crystal	symmetry	case	method	remark	result
Mg4ZnSe5	R3m	Al on Mg's site, site 3a at 0 0 0.4	r²SCAN+rVV10 with HSE06 band edges	-	transition level above valence band (+1/0) 2.99 eV; transition level below conduction band (+1/0) 0.05 eV
Ba2VN3	Cmce	interstitial V	r²SCAN with HSE06 band edges	further charges may be stable	emission width at 300 K (hole capture at charge +2) 0.45 eV
Sc2RhCuGa4	Amm2	(102) surface, ending in Sc over Ga	DFT-r2SCAN	-	work function 3.78 eV
InGa3N4	P-43m	neutral N vacancy, N-rich	DFT-r2SCAN	-	unrelaxed formation energy 2.62 eV
triclinic MnC10O2N8H8	P-1, #2	-	r²SCAN+rVV10	-	exfoliation energy 12.4 meV/Å²; exfoliation energy 21 meV/atom; layer ionisation energy 5.12 eV; layer electron affinity 3.57 eV
(001) monoclinic HfVO4 surface	C2/m, #12	terminated by O over O and HfV	r²SCAN+U	-	moment within spheres of topmost atoms (V) 0.74 μB
(001) tetragonal MgZrNi2Bi2 surface	I-42d, #122	terminated by a half layer of Ni over MgZrBi2, from the bulk band edges	DFT-HSE06	-	electron affinity 3.39 eV
(001) orthorhombic YAgZrS4 surface	Imma, #74	terminated by Zr2S4 over Ag, from the bulk band edges	DFT-r2SCAN	-	ionization energy 5.87 eV